DFT results

## Mg5Au6Ga [Immm]
r²SCAN results
lattice parameter a: 4.628 Å
b: 6.436 Å
c-axis length: 13.91 Å
density ρ: 11.01 g/cm³
mean nearest-neighbour distance: 2.790 Å
shortest interatomic distance: 2.764 Å

## (11-20)-oriented Cs3Rb2CuSb2 surface [R-3m, #166], 12.5 Å thick film
WC results
VBM depth below vacuum: 2.21 eV

## Ca2LuSbO6 [R-3, #148]
MACE-MPA-0 (machine-learned potential) results
C44: 74.68 GPa
VRH Poisson's ratio: 0.260
vL (polycrystal): 6.277 km s⁻¹
polycrystalline shear wave velocity: 3.576 km s⁻¹
Debye temperature derived from elastic moduli: 499.5 K

## V2GaC [P63/mmc]
PBEsol+DMFT results
largest persistent d-electron local moment in the paramagnet: 0.123 μ_B
maximum equal-time d-shell moment: 1.793 μ_B

## double perovskite strontium aluminum tantalate, Ca on the Sr site, 1/8 substitution
PBEsol results
computed largest gap near EF: 3.644 eV
computed ε(lowest unoccupied) − ε(highest occupied): 3.644 eV

## Ru5Ir [P-62m]
PET-OMat-S (machine-learned potential) results
K0: 309 GPa

## BaPdAgSn2 [Cmme, #67], Au on the Pd site, 1/6 substitution
LDA results
density of states within about 0.4 eV of the Fermi energy: 0.486 states/eV per atom

## L12 Fe3Pt [Pm-3m], Sb substituting for Pt, 1 in 8
r²SCAN results
remark: doubtful: it includes the strain energy of another functional's geometry
substitutional energy: 1.50 eV

## PdSe6Cl2 [P21/c, #14], neutral Cl on the Pd site, 36-atom supercell
r²SCAN+rVV10 results
mean outward relaxation of the nearest neighbours around the defect: 0.369 Å
maximum host-atom displacement: 0.844 Å

## Co4Ni4Cu5Ru [Pm, #6]
HSE06 results
computed band gap: 0.00 eV

## GaAl3B2P6 [C2, #5], Si on the P site (next to 2 Al and 2 B), 1/18 substitution
optB86b-vdW results
remark: doubtful: the moment doesn't fit the electron count, so bands are partly filled on this k-mesh
computed largest gap near EF: 0.315 eV
computed ε(lowest unoccupied) − ε(highest occupied): 0.000 eV

## thoreaulite (Ta2SnO6), vanadium on the Sn site, 1/4 substitution
vdW-DF-cx results
total spin moment ms of the cell: 3 μ_B
highest spin moment of any atom: 2.622 μ_B

## (10-10)-oriented Pd7Cu4Ga surface [P-3m1, #164], 3.7 Å thick film
HISS results
vacuum work function: 4.55 eV

## (010)-oriented In2GaAlSe6 surface [C2/c, #15], 8.2 Å thick film
HSEsol results
CBM depth below vacuum: 5.00 eV

## Zn4CdIn3Ga4 [I4mm, #107]
vdW-DF3-opt2 results
computed band gap: 0.00 eV

## (110)-oriented RuCuAl3 surface [I4mm, #107], 4.4 Å thick film
PBEsol results
vacuum work function: 4.63 eV